Calculations on the gas-phase dissociation Sc(SiMe3)Cl2⁺ (rearranged) → ScCl2 + SiMe3⁺ with ωB97M-V//ωB97X-D3(BJ) (remark: not checked against measurements) yield a dissociation energy at 0 K of 1.04 eV. With ωB97M-V//ωB97X-D3(BJ), we obtain for the gas-phase dissociation ZnMe(SiMe3)⁺ → Zn(SiMe3) + CH3⁺ (remark: not checked against measurements) a dissociation energy at 0 K of 5.01 eV. With ωB97M-V//ωB97X-D3(BJ), we obtain for removal of one neutral oxygen atom from gaseous Si(O)H⁻ to leave SiH⁻ (remark: not checked against measurements) a dissociation energy at 0 K of 6.87 eV. Calculations on the gas-phase dissociation InCl(OiPr)⁺ → InCl + OiPr⁺ (rearranged) with ωB97M-V//ωB97X-D3(BJ) (remark: not checked against measurements; the ion is at best metastable) yield a dissociation energy at 0 K of -0.78 eV.